DFT results

According to MN15-L, RuB (P-6m2) has a density of electronic states g(E) within roughly 0.2 eV on either side of the Fermi level of 0.259 states/eV per atom and a Fermi velocity averaged over the Fermi surface of 7.191 10⁵ m/s.
According to HSE06, ordered Co2Si0.5Ge0.5 (Imma) has a calculated band gap of 0.00 eV.
At the PBEsol level, ordered Mo0.75W0.25O3 (P4) shows a m_e* of 0.21 m₀.
At the BLYP level, Sr2H3Br (P-3m1) (with the lattice vectors of Ba2H3Br) shows a lowest zone-centre optic mode frequency (negative when imaginary) of -103.0 cm^-1.
At the PBEsol level, TiCuB (Cmcm) (-1.5% isotropic strain within the (001) plane) shows an atomic volume of 10.4 A^3/atom.
At the r2SCAN level, TaRhCo4 (F-43m) shows a density of electronic states g(E) within roughly 0.2 eV on either side of the Fermi level of 1.028 states/eV per atom, a spin polarisation near the Fermi level of -55.70 % and a maximum site-projected spin moment of 1.879 μ_B.
According to HSE06, antimony telluride (P21/m) has a m_e* of 0.11 m₀.
At the RS-DDH level, ordered ScIn0.5Ga0.5O3 (P-3m1) (uniaxial ε_[0001] = -3%, ε_⊥ = 0) shows a calculated band gap of 4.25 eV.
According to PBEsol, Zn2Sc2Zr (I4/mmm) (with the lattice vectors of Mg2Sc2Zr) has a basal-plane ρ_e-ph at room temperature of 69.26 uOhm cm, a c-axis resistivity due to electron-phonon scattering at room temperature of 124.9 uOhm cm, an electron-phonon mass enhancement parameter λ of 0.815 and a mean free path l_e of conduction electrons at room temperature of 2.239 nm.
According to PBEsol, Zr4CN3 (Amm2) has a Debye temperature from elastic constants of 544.9 K.
According to mBEEF, CuInW2O8 (C2/c) (remark: doubtful: it includes the strain energy of another functional's geometry) has a formation energy per atom of -1.96 eV per atom.
According to r2SCAN, Mg4SbPN6 (Cm) has a formation energy per atom of -0.80 eV per atom.
At the r²SCAN+SOC level, LiAg2Al (Fm-3m) (with the lattice vectors of YAg2Al) shows a density of electronic states g(E) within roughly 0.2 eV on either side of the Fermi level of 0.311 states/eV per atom and a Fermi velocity averaged over the Fermi surface of 11.45 10⁵ m/s.
According to rVV10, laitakarite (Bi4Se3) (-3% axial strain in the [1-100] direction) has a lowest zone-centre optic mode frequency (negative when imaginary) of 24.79 cm^-1.
According to HSE06+D3, tellurium disulfide (R-3m) (-3% isotropic strain within the (0001) plane) has a unit cell dimension a of 3.658 angstrom, a unit cell dimension c of 18.75 angstrom, a D_calc of 4.396 g cm⁻³, a ⟨d_NN⟩ of 2.630 angstrom, a minimum distance from S to its nearest neighbors of 2.630 angstrom and a longest S–neighbour distance in the first coordination sphere of 2.630 angstrom.
According to Stillinger-Weber (force field), CdZnSe2 (Pmn21) has an atomic volume of 25.1 A^3/atom.